| compound | symmetry | case | theory | remark | result |
|---|---|---|---|---|---|
| a Si dangling bond (backed by two Si and one O) near the interface of SiO2 on Si0.75Ge0.25(001) strained to Si | - | 0.7 Å into the Si0.75Ge0.25 from interface 2, total charge 0, reaction: Si• + H2O → Si-OH + H | r2SCAN+rVV10 | one path at one site in one model; the released atom ends up bonded, not free; not checked against measurements | Ea (forward) 0.08 eV; reverse energy barrier 1.17 eV; reaction energy ΔEr (EFS − EIS) -1.09 eV |
| alpha-quartz SiO2 | P3221 | Al on Si's site next to S on O's site, charge -1, atom: O with 1 Si at 1.58 Å and 1 Al at 1.73 Å, 1.7 Å from the defect | PBEsol ΔSCF on r2SCAN geometries | such values missed their lab check | O 1s core-electron binding energy shift (ΔCEBE) relative to the pristine lattice -2.22 eV |
| amorphous WO3 with 4.1 OH/nm² (model of the native oxide on W) | - | reaction O-H* + HfCl4 → O-HfCl3* + HCl at a full inhibitor layer of acetic acid (bound by AcOH + OH* → C2H3O2* + H2O; 3.4 per nm²), simulation cell cross-section 1.46 nm² | rev-vdW-DF2//r2SCAN+rVV10 | not checked against measurements; one patch of a glass that a learned potential made | reaction energy before product desorption, relative to the separated reactants -0.47 eV; ΔE, separated reactants → separated products -0.17 eV |
| CoAl(110) slab with one Ti atom substituted at the Co site 4.1 Å below its Al/Co-terminated surface | - | - | rev-vdW-DF2 | - | height h of Ti above the top atoms of the bare surface -3.99 angstrom; off-site displacement of Ti 0.15 angstrom; r(Ti–nearest Al) 2.57 angstrom; r(Ti–nearest Co) 2.64 angstrom; QTAIM charge of Ti 0.88 e; Δr_max (host atoms) 0.24 angstrom |
| In-Ga-Zn oxide (amorphous, 1:1:2 metal atomic ratio) | - | Ga atom (bonded to 4 O; 2.93 Å from the defect) at an O vacancy (charge 0; the missing O was bonded to 1 In, 1 Ga and 2 Zn; nearest metals Zn at 1.6 Å, Zn at 1.7 Å, In at 2.1 Å, Ga at 2.9 Å and Ga at 3.7 Å) | LAK on r2SCAN geometries | such values missed their lab check; a learned potential made the glass; includes a lasting rearrangement of the glass | ⁷¹Ga NMR quadrupolar coupling parameter C_Q 32.0 MHz |
| (111) surface of iridium with 25% of its fcc hollows occupied by oxygen in a 2×2 superstructure | - | surface O atom (bonded to Ir, and to C of the adsorbate; 0.9 Å above the adsorbate-free surface's top heavy atom) beside reacted HCHO (split into CHO (on Ir and O) and H (on Ir)), 0.98 nm⁻² coverage | r2SCAN+rVV10 | other products may be lower | r(O-Ir) 2.10 angstrom; oxygen–carbon bond distance to the adsorbate 1.26 angstrom |
| amorphous SiO_x (x = 1.75) in a supercell of composition Si40O70 | - | one Ar atom, bottleneck geometry for a single cell: centre to nearest atom of the empty glass 2.54 Å, ring composition 8 Si and 7 O, shortest guest–glass separation Ar···O 2.77 Å | PBE0-D3(BJ) on r2SCAN+rVV10 geometries | not checked against measurements; the glass is a bond-switching model | permeation barrier (highest point on the lowest-barrier path through the glass, relative to the free gas) 0.51 eV; diffusion barrier (highest point on the lowest-barrier path through the glass, relative to the lowest-energy site) 0.77 eV |
| bare (001) surface of monoclinic HfO2 | - | surface O atom (bonded to 4 Hf; 2.9 Å below the adsorbate-free surface's top heavy atom) beside intact adsorbed acetylacetone (enol), 0.95 nm⁻² coverage | r2SCAN ΔSCF on r2SCAN+rVV10 geometries | its lab check passed, but had no case like this; the surface is metastable, as it has a lower form; at best metastable, as a reacted form is lower; a bond of the surface opens | O 1s binding energy (referenced to the vacuum level of the adsorbate-free surface, calibrated to one measured line) 535.92 eV; ΔEB(O 1s) relative to the substrate line -0.13 eV; initial-state contribution to the O 1s core-level shift relative to the substrate peak -0.13 eV; O 1s core-level shift from the substrate line (final-state part only) 0.00 eV |
| InGaZnO4 (indium gallium zinc oxide) | P2/m | V_In, Ga and Zn ordered in rows, charge -2, spin 1/2, on the In site with 6 O at a mean 2.19 Å, about Cs symmetry, nucleus: In with 6 O at 2.09 to 2.26 Å, 2.23 Å from the atom with the most spin, mean of 2 alike | DD-PBE0 on HSE06 geometries | - | quadrupolar coupling constant CQ of ¹¹⁵In 158 MHz; site spin magnetisation (Voronoi-cell integration) -0.005 electrons |
| fluorosilicate glass (SiOF) with 7% F (modelled as Si36F8O68) | - | reaction Si-F + HF → Si-F + HF of one molecule with one Si-F bond, mean over 3 typical bonds | PBE0-D3(BJ) on r2SCAN+rVV10 geometries | barely checked against measurements; the glass is a bond-switching model; probably about 0.2 eV too low, to judge by coupled cluster on molecules | transition-state energy relative to the gas-phase molecule and pristine glass 1.30 eV; reaction barrier measured from the molecule's most stable state beside the bond 1.64 eV |
| beta-N4Si3 | P6_3/m | nearest-neighbor B_Si–P_Si pair, charge +1, spin 1/2, about C1 symmetry, nucleus: P with 4 N at 1.65 to 1.67 Å, part of the defect, 4.1 Å from the atom with the most spin | PBEsol on HSE06 geometries | the isotropic part lacks core polarization; in a test radical the isotropic part was over 25% off the all-electron value | A_iso(³¹P) -4.61 MHz; anisotropic part of the ³¹P hyperfine tensor, (A∥ − a_iso)/2 0.23 MHz |
| rearranged OH-bearing amorphous Al2O3 surface at an adsorbed HCl coverage of 5.4 nm⁻² | - | 1.11 nm^2 surface supercell | RPBE//r2SCAN+rVV10 | a rebuilt layer, which a real surface needn't reach; one patch of a glass that a learned potential made | vacuum-level shift ΔE_vac from the unmodified surface, with the slab-interior potential as reference 1.71 eV |